First-principles data

HSE06 run on SiO2-on-silicon system with (111) substrate orientation, O atom (bonded to 2 Si at 1.62 to 1.64 Å with an angle of 140°; 2.6 Å from the defect's centre; 5.1 Å into the amorphous SiO2 from the other interface) at an O vacancy (charge 0; 5.6 Å into the amorphous SiO2 from the interface) in a stack (remark: one small model of the interface) finished: IAO-derived net atomic charge q(O) in the ground state = -0.91 e
PBEsol run on CuAu-I ordered InGaAs2, helium interstitial migration, an ordered alloy, path: the lowest for long-range travel within one plane, charge 0 (remark: a rival form or path lies close; not checked against measurements) finished: lowest eigenvalue of the saddle-point elastic dipole tensor relative to the orientation-averaged ground state (positive for lattice expansion) = -1.6 eV, middle eigenvalue of ΔP = P_saddle − ⟨P_ground state⟩, with ⟨ ⟩ the average over orientations (positive for lattice expansion) = 1.8 eV, largest eigenvalue of ΔP_ij = P_ij(saddle) − ⟨P_ij(ground state)⟩ averaged over orientations (positive for lattice expansion) = 2.3 eV
HSE06 on r2SCAN geometries run on amorphous indium gallium zinc oxide with an atomic ratio of In:Ga:Zn = 1:2:1, Zn atom (bonded to 4 O; 3.68 Å from the defect) at an O vacancy (charge 0; the missing O was bonded to 2 Ga and 1 Zn; nearest metals Zn at 1.6 Å, Ga at 1.7 Å, Ga at 2.3 Å, Ga at 2.8 Å and Zn at 3.7 Å) (remark: such values missed their lab check; a learned potential made the glass) finished: C_Q(⁶⁷Zn) = -28.8 MHz
PBEsol ΔSCF on r2SCAN geometries run on zinc-blende SiGe in F-43m, No. 216, substitutional osmium impurity at the silicon site, an ordered alloy, charge 0, atom: Ge with 1 Os at 2.38 Å and 3 Si at 2.41 to 2.42 Å, 2.4 Å from the defect (remark: such values missed their lab check; metastable, as the same atoms form a lower defect; one k-point can split like atoms by about 0.3 eV) finished: Ge 2p core-level shift relative to the perfect crystal = -0.27 eV
r2SCAN run on IGZO (InGaZnO4) in P2/m, No. 10, pair made of a missing indium atom and a substitutional nitrogen impurity at the oxygen site, Ga and Zn ordered in rows, charge +1, C1 symmetry, local vibrational mode: the 3rd highest of 3 found about its light atoms, mostly of atoms other than the defect's N (remark: the defect has a further local mode, which wasn't calculated; may lie within the host's longitudinal optical band) finished: squared amplitude of the normalised mass-weighted eigenvector on one O atom at a distance of 1.39 Å from the defect N = 0.36, squared amplitude of the normalised mass-weighted eigenvector on one O atom at a distance of 1.38 Å from the defect N = 0.32, fractional contribution to the mode kinetic energy from an O atom in the neighbourhood of the defect = 0.15, kinetic energy distribution (KED) fraction for the N atom in the defect = 0.05
HSE06 run on bixbyite indium oxide, pair made of the fluorine interstitial and a substitutional hafnium impurity at the indium site, charge +1, spin 1/2, on the In site with 6 O at a mean 2.19 Å, about C1 symmetry, nucleus: O with 4 In at 2.13 to 2.23 Å, 2.62 Å from the atom with the most spin (remark: a lower, rearranged state exists) finished: ¹⁷O HFC principal value A_ii (lowest in magnitude) = 0.62 MHz, ¹⁷O HFC principal value A_ii (second largest in magnitude) = 0.72 MHz, largest-magnitude principal value of the ¹⁷O hyperfine tensor = -35.4 MHz, core contribution to the ¹⁷O Fermi contact term = 10.2 MHz
RPBE run on diffusion of the pair of substitutional C and a vacancy on Si sites along the (101) twin boundary in MnP-type NiSi (remark: not checked against measurements) finished: point-defect segregation energy from bulk NiSi (negative if exothermic) = -0.22 eV
transition-state theory on rev-vdW-DF2//r2SCAN+rVV10 run on diamond(100)(2×1) with a single H on every dimer atom, etch step (*C)2(*CH)CH + HF(g) → (*C)(*CH)CHF + *CH (HF breaking the C-C back bond), 1.01 nm² supercell (remark: r2SCAN+rVV10 missed its lab check on barriers) finished: log₁₀[r(1 Torr, 25 °C)/s⁻¹] for reaction from the gas phase (r per free site) = -68.0, log₁₀[r(1 Torr, 250 °C)/s⁻¹] for reaction from the gas phase (r per free site) = -37.7, log₁₀[r(1 Torr, 600 °C)/s⁻¹] for reaction from the gas phase (r per free site) = -21.4, log10 of the rate constant in s⁻¹ for passage from the adsorbed state through the TS at 25 °C = -61.6
r2SCAN run on amorphous In-Ga-Zn oxide (In:Ga:Zn = 1:3:6), H atom (neighbours Zn at 1.68 Å (which has 3 O), Ga at 1.89 Å (4 O); nearest O at 2.42 and 2.49 Å) at interstitial H (charge -1; as H on metal; nearest metals Zn at 1.7 Å, Ga at 1.9 Å, Ga at 2.8 Å, In at 2.8 Å and Zn at 2.9 Å) (remark: such values missed their lab check, which had only other elements; a learned potential made the glass; usually not the lowest form at this charge) finished: ²H QCC (C_Q) = 0.063 MHz, electric-field-gradient (EFG) asymmetry η = 0.04
DD-r2SCAN + one-dimensional multiphonon theory with HSE06 coupling run on hexagonal lanthanum oxide, substitutional chromium impurity at the lanthanum site, total magnetic moment 4 μB for q = -1 and 5 μB for q = -2, metastable configuration at q = -1 (remark: one charge is never the lowest (negative U); the spin is unsure; from an extrapolated curve; such values missed their lab check badly, and real capture can be far faster) finished: direct nonradiative multiphonon electron capture cross section at T = 300 K, initial charge state -1 = 1.2e-15 cm²
optB86b-vdW on r2SCAN geometries run on ZrC in Fm-3m, interstitial Sn (remark: not checked against measurements; it pushes an atom of C off its site) finished: solution energy of Sn relative to bulk Sn = 8.43 eV
HISS run on regular Si-O bond near the interface of SiO2-covered polar Al0.25Ga0.75N faces, 1.6 Å into the amorphous SiO2 from interface 1, the metal face, (0001), of Al0.25Ga0.75N against SiO2, total charge 0, reaction: Si-O + H2O → Si-OH + H-O (remark: one path at one site in one model; may include a change elsewhere in the stack; not checked against measurements) finished: TS energy referenced to the separated reactants, neutral site and gas-phase H2O = 0.52 eV, final-state energy relative to the isolated neutral site and gas-phase H2O = -2.61 eV
LAK on r2SCAN geometries run on a-In-Ga-O (cation ratio In:Ga = 1:2), O atom (bonded to 3 In; 3.52 Å from the defect) at interstitial H (charge -1; as a hydroxyl; nearest metals Ga at 2.5 Å, In at 2.6 Å, Ga at 2.8 Å, In at 2.9 Å and Ga at 2.9 Å) (remark: such values missed their lab check; a learned potential made the glass; metals trap two of the electrons, and in HSE06 such forms are almost never as stable as charge +1; includes a lasting rearrangement of the glass; the sign means little, as η is near 1) finished: C_Q (e²qQ/h) of ¹⁷O = 4.50 MHz
r2SCAN run on luzonite-type Ga3AlAs4, substitutional silicon impurity at the gallium site, atomically ordered alloy finished: Bader charge on Si for defect charge state q = +1 = 1.20 e
r2SCAN run on Pca2₁ ZrO2, (011) film, ε_biax = +2%, homogeneous ferroelectric switching with a tetragonal intermediate structure (remark: not checked against measurements) finished: polarisation switching barrier = 40.5 meV per formula unit, half of the polarisation reversal 2P_s along the c-axis = 44.9 μC/cm²
HSE06 on r2SCAN geometries run on amorphous In-Zn oxide (In:Zn = 5:1), O atom (bonded to 3 In at 2.03 to 2.16 Å), defect-free, quenched sample 7 (remark: such values missed their lab check; a learned potential made the glass) finished: C_Q (e²qQ/h) of ¹⁷O = 5.50 MHz
PBEsol on r2SCAN geometries run on single Rh impurity atom in glassy SiOₓ with x = 1.75, E_F halfway between the valence and conduction band edges (remark: not checked against measurements; the glass is a bond-switching model) finished: thermodynamically stable charge state = 0.00 e
r2SCAN+rVV10 run on amorphous MgAl2O4, one H2 molecule, at one cell's bottleneck, in a ring of 4 Al, 1 Mg and 5 O atoms, centred 1.55 Å from the nearest atom of the undisturbed glass, closest contact H to O 1.89 Å (remark: a learned potential made the glass) finished: length of the diffusive jump over the energy barrier = 5.4 Å, max net atomic shift over the hop (glass atoms only) = 0.2 Å, barrier height of that single hop above the higher of its two minima, at coarser numerical settings = 0.73 eV, energy barrier for that single jump from its lower-energy side at coarser settings = 1.88 eV
HISS run on regular Hf-O bonding site near the all-amorphous interface of HfO2 on SiO2, 0.9 Å into the amorphous HfO2 from interface 2, total charge 0, reaction: Hf-O + H2 → Hf-H + H-O (remark: one path at one site in one model; the bonds that change differ from those named; not checked against measurements) finished: E_a,fwd = 1.42 eV, E_TS − E_FS = 0.57 eV, energy change of the reaction (products minus reactants) = 0.84 eV
transition-state theory on HSE06-D3(BJ)//r2SCAN+rVV10 run on LaF3(0001), ligand transfer F* + SnCl4 → Cl* + SnFCl3, which hands Cl to a top La atom (originally bonded to 9 F), surface unit cell of 1.33 nm² (remark: r2SCAN+rVV10 missed its lab check on barriers; a lower path may exist; the products lie above the transition state) finished: log10 of the rate of passing over the activation barrier in s⁻¹ per available site, gas reactant at 1 Torr, 250 °C = 2.0, log10 of the rate of passing over the activation barrier in s⁻¹ per available site, gas reactant at 1 Torr, 350 °C = 1.6, lg(k/s⁻¹) at 150 °C, reactant already adsorbed = -0.3, lg(k/s⁻¹) at 250 °C, reactant already adsorbed = 2.1, lg(k/s⁻¹) at 350 °C, reactant already adsorbed = 3.6
a collision-limit estimate on CCSD(T)//PBE0-D3(BJ) run on gas-phase reaction NiCl2(SMe2) → NiCl2 + Me2S (remark: not checked against measurements; the program warned about an electronic state) finished: upper limit of log10 k∞ (k∞ in s⁻¹) at 200 °C = 5.1, upper limit of log10 k∞ (k∞ in s⁻¹) at 300 °C = 7.1, upper limit of log10 k∞ (k∞ in s⁻¹) at 400 °C = 8.5
rev-vdW-DF2 run on breakup of surface-bound SiClI2 into surface-bound SiI2 and Cl fragments on (021)-oriented, Si-terminated C49 TiSi2 (crystal axes chosen so that a < c < b) (remark: the surface itself rearranges) finished: TS imaginary mode frequency with a frozen slab (absolute value) = 105 cm^-1, net atomic Bader charges summed over the adsorbate in the transition state = -1.00 e, zero-point vibrational energy correction to the forward reaction barrier = -0.03 eV
HSE06 run on monoclinic hafnium oxide, pair made of the copper interstitial and a substitutional indium impurity at the hafnium site, charge +1, spin 1/2, about C1 symmetry, nucleus: O with 1 Cu at 1.91 Å and 3 Hf at 2.13 to 2.20 Å, 1.91 Å from the atom with the most spin finished: PAW-sphere p spin population of the atom = 0.073 electrons
r2SCAN run on a-Ga2O3, Ga atom (with a share of the trapped electrons; neighbours O at 1.87, 1.87 and 1.92 Å; nearest metal Ga at 2.33 Å; 2.49 Å from the defect) at interstitial H (charge -1; as a hydroxyl; nearest metals Ga at 2.5 Å, Ga at 2.5 Å, Ga at 2.8 Å, Ga at 2.9 Å and Ga at 3.1 Å) (remark: not checked against measurements; a learned potential made the glass; metals trap two of the electrons; without the cell's charged background, about 0.2 eV higher per unit of positive charge; with the core hole its sign may differ) finished: initial-state ΔBE(Ga 1s) vs. the Ga mean in the defect-free film = -0.34 eV, initial-state gallium 1s core-electron binding energy minus that of the same atom without the defect = -0.51 eV
r2SCAN + harmonic transition-state theory run on Ti5Si3 in P63/mcm, Cl migration by the interstitial mechanism, in the fastest direction, along [001], under 1 bar each of HCl and H2, as if the solution stayed dilute and no compound formed (remark: not checked against measurements; one saddle of the network is mostly a move of host atoms, with an assumed prefactor) finished: common logarithm of the permeability coefficient in atoms per metre per second at 800 °C = 6.0
CCSD(T)//ωB97X-D3(BJ) run on gaseous TeCl(NHtBu), name: (tert-butylamido)chlorotellurium (remark: not checked against measurements) finished: vertical ionization potential = 8.23 eV, vertical electron affinity = 0.09 eV, adiabatic electron affinity (AEA) = 1.44 eV, anion VDE = 2.84 eV
HISS run on N_O defect near the interface between amorphous HfO2 and the amorphous InGaZn4O7 beneath it, within non-crystalline InGaZn4O7, 6.7 Å from interface no. 1 (remark: one site in one model; one charge is only metastable; the glass itself may hold the carrier; includes a wider rearrangement of the stack; an unsure charge correction; its depth differs with its charge; the same calculation in HSE06 missed its lab check) finished: (+4/+3) charge transition level above the VBM of amorphous InGaZn4O7 = 3.91 eV
PBEsol run on interstitial Cl in a stack of amorphous HfO2 and amorphous SiO2 between TiN(001) electrodes with 1.7 more O per nm², 2.3 Å from the electrode's outer plane at interface 1 (with the amorphous HfO2), 8.6×10¹³ per cm² (remark: one site in one model; the defect moves or rebonds away from this site; includes a wider rearrangement of the stack; not checked against measurements) finished: E_f(E_F,electrode) relative to molecular Cl2 = -2.13 eV
PBEsol run on Hf0.75Zr0.25O2:Y (Pca2₁, 12.5% cation-site substitution, 3.12% of O sites vacant for charge balance), mechanically free, single Hf21Zr7Y4O62 SQS, monodomain, long axis as 1, polarization as 3, sign of P taken from the fluorite reference (remark: not checked against measurements) finished: piezoelectric stress constant e33 = -0.62 C/m2, piezoelectric stress constant e31 = 0.07 C/m2, piezoelectric stress constant e32 = -0.98 C/m2, piezoelectric stress constant e15 = 0.24 C/m2, piezoelectric stress constant e24 = 0.73 C/m2
PBEsol run on α-cristobalite SiO2(101) with 4.9 single silanols per nm², band of the O-H stretch of weakly hydrogen-bonded OH bonded to Si (the higher in wavenumber of 2 such; one mode per cell) at the reacting site before the step Mg-O-H* + Hf(NMe2)4 → Mg-O-Hf(NMe2)3* + HNMe2 (earlier: MgCp2 binds at O-H and loses Cp as CpH, then H2O replaces the grafted group's Cp with OH, releasing CpH), 1.6 nm² cell (remark: other bonds also changed, which the equation doesn't show) finished: d_avg of the bonds involved in the stretching mode = 0.983 Å
ωB97M-V//ωB97X-D3(BJ) run on pre-reaction complex of the gas-phase ligand exchange WBr5 + SiH(CH3)3 → WHBr4 + SiBr(CH3)3, spin-1/2 state (remark: not checked against measurements; strong spin-orbit coupling is left out) finished: ΔH_298 with respect to the isolated reactants = -49.8 kJ/mol
r2SCAN run on interstitial O in the near-interface region of the Al2O3/Al0.25Ga0.75N(0001) system, 0.5 Å into the Al0.25Ga0.75N from interface 1, the Ga face, (0001), of Al0.25Ga0.75N against Al2O3, bonded to 1 Al + 3 Ga at charge +2, bonded to 1 Al + 2 Ga at charge -2, Fermi level at the VBM of Al0.25Ga0.75N, against O2 molecules (remark: one site in one model; includes a wider rearrangement of the stack; the defect moves or rebonds away from this site; its depth differs with its charge; not checked against measurements) finished: ΔH_f (q = -2) = 5.44 eV